Calculated properties

A (0001) film of tricopper silicide (Cu3Si) (about 8 Å thick, with Au for the outermost Cu) was studied in r2SCAN meta-GGA (remark: doubtful), where its work function equals 5.0 eV. Neutral La on the Cu site (next to 6 Cu and 6 La) in La3Cu8Zn in P3m1 (36-atom cell, from the pure elements) was studied in HSE06 hybrid DFT (remark: doubtful: it includes the strain energy of another functional's geometry), where its defect formation energy equals 1.8 eV. Ba4ZnCuH12 in Cmmm was studied in DFT (PBEsol) (remark: doubtful: it relaxed to a cell whose proportions differ from the given one's by over 8%), where its density of states within about 0.4 eV of the Fermi level equals 0.129 states/eV per atom and its energy of mixing from Ba2CuH6 and Ba2ZnH6 in the I4/mmm structure equals 7.699 meV/atom. Within r2SCAN+D3(BJ), a sheet of 2H-MoSSe in P63mc (2 layers) (remark: doubtful) is found to have an electron affinity of 5.2 eV. Within HSE06 hybrid DFT, a (001)-oriented ScSbO4 surface in P21/c (10.5 Å film) is found to have a surface energy of 1.5 J/m2. Mg substituting for Sc (site 1 of 3) in Sc6GaN7 in I4/mmm (3.33% Mg) was studied in HSE06 hybrid DFT, where its calculated widest gap near the Fermi level equals 0.994 eV and its calculated gap between filled and empty levels equals 0.000 eV. Within PET-OMat-S (machine-learned potential), a neutral missing Ir atom (next to 4 Ir, 4 W and 4 Zn) in W2Ir3Zn in P4/mmm (24-atom cell, from the pure elements) is found to have a defect formation energy of 2.1 eV. Within BLYP, a neutral B interstitial in Ag6Cu5Al in Amm2 (36-atom cell, from the pure elements) (remark: doubtful: it includes the strain energy of another functional's geometry) is found to have a defect formation energy of 1.8 eV.